First-principles data

| formula | symmetry | method | result |
|---|---|---|---|
| GaO3Sb | Cc | r²SCAN | mh at 22° to [001] 2.4 mₑ; m*h (12° off [101]) 3.3 mₑ; hole eff. mass (b direction) 3.5 mₑ |
| Bi2BrHoO4 | P4/mmm | r²SCAN | m* of holes parallel to the (001) plane 1.1 mₑ; effective hole mass along the crystallographic c axis 0.87 mₑ |
| Ra2ZnSb2 | Ibam | r2SCAN+rVV10 | effective hole mass along the crystallographic c axis 0.39 mₑ; hole mass along the a-axis 0.49 mₑ; hole eff. mass (b direction) 2.1 mₑ |
| La2W2O9 | P-1 | r²SCAN | mh at 15° to [001] 1.8 mₑ; valence-band hole effective mass at an angle of 15° to the reciprocal axis a* 4.5 mₑ; effective hole mass at 3 degrees from the direction perpendicular to the a–c plane 26 mₑ |
| C26H22N2O10S2 | P-1 | r2SCAN+rVV10 | effective mass of holes at 10° to the a-axis 4.1 mₑ; hole effective mass mh* at 17° from the (001) normal 5.9 mₑ |
| Cs(C2HO4)(C2H2O4)·2H2O | P-1 | r2SCAN+rVV10 | m*h (6° off [01−1]) 9.4 mₑ; m*h (22° off [111]) 35 mₑ |
| ClF2GeK | P21/m | r²SCAN | hole mass along the a-axis 0.54 mₑ; hole eff. mass (b direction) 6.9 mₑ; hole effective mass perpendicular to the ab plane 18 mₑ |
| Rb2Zn2OS2 | C2/m | r²SCAN | hole eff. mass (b direction) 0.52 mₑ; effective mass of holes at 11° to the a-axis 4.5 mₑ; hole effective mass mh* at 11° from the (001) normal 6.4 mₑ |